Calculated properties

Compound & Space group & Method & Result \\
\hline
barium palladium copper antimonide Ba2Pd6CuSb & C2/m, #12 & r2SCAN & plasma frequency 2.50 eV; rms Fermi velocity 4.04 ×10⁵ m/s; resistivity times mean free path 33.1 ×10⁻¹⁶ Ω m²; lowest plasma frequency 2.03 eV; highest plasma frequency 2.75 eV; resistivity times mean free path along best axis 28.4 ×10⁻¹⁶ Ω m² \\
Hf-Ti-Pd compound HfTiPd6 & P4/mmm, #123 & r2SCAN & plasma frequency 2.13 eV; rms Fermi velocity 3.95 ×10⁵ m/s; resistivity times mean free path 49.8 ×10⁻¹⁶ Ω m²; lowest plasma frequency 1.82 eV; highest plasma frequency 2.27 eV; resistivity times mean free path along best axis 40.7 ×10⁻¹⁶ Ω m² \\
calcium indium silicide Ca4InSi3 & Pmm2, #25 & r2SCAN & plasma frequency 2.45 eV; rms Fermi velocity 5.75 ×10⁵ m/s; resistivity times mean free path 48.5 ×10⁻¹⁶ Ω m²; lowest plasma frequency 0.58 eV; highest plasma frequency 3.42 eV; resistivity times mean free path along best axis 23.9 ×10⁻¹⁶ Ω m² \\
Cr-Rh-Ir compound CrRhIr2 & Ama2, #40 & r2SCAN & plasma frequency 4.27 eV; rms Fermi velocity 3.33 ×10⁵ m/s; resistivity times mean free path 9.57 ×10⁻¹⁶ Ω m²; lowest plasma frequency 3.12 eV; highest plasma frequency 4.75 eV; resistivity times mean free path along best axis 7.93 ×10⁻¹⁶ Ω m² \\
Pd4Au3Bi2 & C2/m & r2SCAN & plasma frequency 5.28 eV; rms Fermi velocity 6.83 ×10⁵ m/s; resistivity times mean free path 13.4 ×10⁻¹⁶ Ω m²; lowest plasma frequency 4.07 eV; highest plasma frequency 5.79 eV; resistivity times mean free path along best axis 11.3 ×10⁻¹⁶ Ω m² \\
FeCo2Ni & P4/mmm & r2SCAN & plasma frequency 7.21 eV; rms Fermi velocity 5.55 ×10⁵ m/s; resistivity times mean free path 6.69 ×10⁻¹⁶ Ω m²; lowest plasma frequency 6.98 eV; highest plasma frequency 7.64 eV; resistivity times mean free path along best axis 5.30 ×10⁻¹⁶ Ω m² \\
barium copper iron oxide Ba2Cu2FeO6 & C2/m, #12 & r2SCAN+U & plasma frequency 1.55 eV; rms Fermi velocity 2.40 ×10⁵ m/s; resistivity times mean free path 52.5 ×10⁻¹⁶ Ω m²; lowest plasma frequency 0.91 eV; highest plasma frequency 1.84 eV; resistivity times mean free path along best axis 38.2 ×10⁻¹⁶ Ω m² \\
Y-Ag-Zn compound Y3Ag2Zn7 & R-3m, #166 & r2SCAN & plasma frequency 4.55 eV; rms Fermi velocity 5.11 ×10⁵ m/s; resistivity times mean free path 13.0 ×10⁻¹⁶ Ω m²; lowest plasma frequency 3.99 eV; highest plasma frequency 4.81 eV; resistivity times mean free path along best axis 11.9 ×10⁻¹⁶ Ω m² \\
Co21B6Sb2 & Fm-3m, #225 & r2SCAN & plasma frequency 2.62 eV; rms Fermi velocity 1.70 ×10⁵ m/s; resistivity times mean free path 14.9 ×10⁻¹⁶ Ω m²; spin polarisation of current 55 % \\
LaPd4Pt2 & I4/mmm & r2SCAN & plasma frequency 4.94 eV; rms Fermi velocity 5.02 ×10⁵ m/s; resistivity times mean free path 11.4 ×10⁻¹⁶ Ω m²; lowest plasma frequency 4.44 eV; highest plasma frequency 5.79 eV; resistivity times mean free path along best axis 8.68 ×10⁻¹⁶ Ω m² \\
Sr-Mg-Au compound SrMg3Au2 & P6/mmm, #191 & r2SCAN & plasma frequency 4.75 eV; rms Fermi velocity 6.68 ×10⁵ m/s; resistivity times mean free path 16.3 ×10⁻¹⁶ Ω m²; lowest plasma frequency 3.88 eV; highest plasma frequency 6.13 eV; resistivity times mean free path along best axis 10.5 ×10⁻¹⁶ Ω m² \\
calcium yttrium selenide Ca2YSe3 & Immm, #71 & r2SCAN+rVV10 & plasma frequency 3.72 eV; rms Fermi velocity 6.65 ×10⁵ m/s; resistivity times mean free path 24.5 ×10⁻¹⁶ Ω m²; lowest plasma frequency 3.46 eV; highest plasma frequency 3.91 eV; resistivity times mean free path along best axis 23.1 ×10⁻¹⁶ Ω m² \\
Sr-Pd-Al compound SrPdAl3 & I4mm, #107 & r2SCAN & plasma frequency 5.45 eV; rms Fermi velocity 7.65 ×10⁵ m/s; resistivity times mean free path 13.1 ×10⁻¹⁶ Ω m²; lowest plasma frequency 5.32 eV; highest plasma frequency 5.51 eV; resistivity times mean free path along best axis 12.4 ×10⁻¹⁶ Ω m² \\
Sc-Ti-Mn compound ScTi2Mn9 & R-3m, #166 & r2SCAN & plasma frequency 2.23 eV; rms Fermi velocity 2.46 ×10⁵ m/s; resistivity times mean free path 25.8 ×10⁻¹⁶ Ω m²; lowest plasma frequency 1.94 eV; highest plasma frequency 2.36 eV; resistivity times mean free path along best axis 23.1 ×10⁻¹⁶ Ω m² \\
ThMo2Si2C & P4/mmm & r2SCAN & plasma frequency 3.86 eV; rms Fermi velocity 4.74 ×10⁵ m/s; resistivity times mean free path 16.2 ×10⁻¹⁶ Ω m²; lowest plasma frequency 3.71 eV; highest plasma frequency 3.93 eV; resistivity times mean free path along best axis 16.0 ×10⁻¹⁶ Ω m² \\
Mg-Ni-Cu compound MgNi4Cu & F-43m, #216 & r2SCAN & plasma frequency 4.48 eV; rms Fermi velocity 3.93 ×10⁵ m/s; resistivity times mean free path 10.5 ×10⁻¹⁶ Ω m²; spin polarisation of current 8 % \\
La-Sc-Mg compound La2ScMg & P4/mmm, #123 & r2SCAN & plasma frequency 3.43 eV; rms Fermi velocity 3.53 ×10⁵ m/s; resistivity times mean free path 16.0 ×10⁻¹⁶ Ω m²; lowest plasma frequency 3.37 eV; highest plasma frequency 3.53 eV; resistivity times mean free path along best axis 14.4 ×10⁻¹⁶ Ω m² \\
Zr8Co2IrCu & C222 & r2SCAN & plasma frequency 2.28 eV; rms Fermi velocity 1.94 ×10⁵ m/s; resistivity times mean free path 20.1 ×10⁻¹⁶ Ω m²; lowest plasma frequency 2.04 eV; highest plasma frequency 2.43 eV; resistivity times mean free path along best axis 17.5 ×10⁻¹⁶ Ω m² \\
CmPt2Sn & P63/mmc, #194 & r2SCAN & plasma frequency 4.35 eV; rms Fermi velocity 5.93 ×10⁵ m/s; resistivity times mean free path 16.4 ×10⁻¹⁶ Ω m²; lowest plasma frequency 3.25 eV; highest plasma frequency 4.81 eV; resistivity times mean free path along best axis 13.7 ×10⁻¹⁶ Ω m² \\
Pd-Cu-Au compound Pd8Cu3Au8 & P-1, #2 & r2SCAN & plasma frequency 5.19 eV; rms Fermi velocity 6.96 ×10⁵ m/s; resistivity times mean free path 13.4 ×10⁻¹⁶ Ω m²; lowest plasma frequency 4.82 eV; highest plasma frequency 5.54 eV; resistivity times mean free path along best axis 12.4 ×10⁻¹⁶ Ω m² \\
Rh2WIn & P4/mmm & r2SCAN & plasma frequency 5.81 eV; rms Fermi velocity 6.50 ×10⁵ m/s; resistivity times mean free path 10.0 ×10⁻¹⁶ Ω m²; lowest plasma frequency 5.74 eV; highest plasma frequency 5.94 eV; resistivity times mean free path along best axis 9.68 ×10⁻¹⁶ Ω m² \\
Ca3Au3Sn2 & Cmcm & r2SCAN & plasma frequency 3.39 eV; rms Fermi velocity 4.52 ×10⁵ m/s; resistivity times mean free path 20.7 ×10⁻¹⁶ Ω m²; lowest plasma frequency 2.47 eV; highest plasma frequency 4.33 eV; resistivity times mean free path along best axis 13.1 ×10⁻¹⁶ Ω m² \\
Ce2ScB6C3 & P6/mmm, #191 & r2SCAN & plasma frequency 3.21 eV; rms Fermi velocity 3.23 ×10⁵ m/s; resistivity times mean free path 16.6 ×10⁻¹⁶ Ω m²; lowest plasma frequency 3.20 eV; highest plasma frequency 3.22 eV; resistivity times mean free path along best axis 16.5 ×10⁻¹⁶ Ω m² \\
FeRu4Zn2Ge & P4/mmm & r2SCAN & plasma frequency 3.71 eV; rms Fermi velocity 2.72 ×10⁵ m/s; resistivity times mean free path 11.2 ×10⁻¹⁶ Ω m²; lowest plasma frequency 3.35 eV; highest plasma frequency 3.88 eV; resistivity times mean free path along best axis 10.5 ×10⁻¹⁶ Ω m² \\